DFT results

GGA-PBEsol gives a Ni substitutional on Cr (Ni$_{Cr}$) in tetragonal CrW$_2$V$_5$ in I4/mmm (site fraction 1/4) a N(E) within ~0.4 eV of E$_F$ of 1.022 states/eV per atom.

HSE06+D3(BJ) gives 1T-zirconium ditelluride a N(E) within ~0.4 eV of E$_F$ of 0.166 states/eV per atom.

LDA gives trigonal Pd$_6$Sb$_2$P in P31m a N(E) within ~0.4 eV of E$_F$ of 0.550 states/eV per atom.

r²SCAN predicts that neutral C at an interstitial site (C$_{i}$) in orthorhombic ZnCu$_3$Ca$_4$ in Pmm2 (cell size N$_{atoms}$ = 32) has a N(E) within ~0.4 eV of E$_F$ of 0.541 states/eV per atom.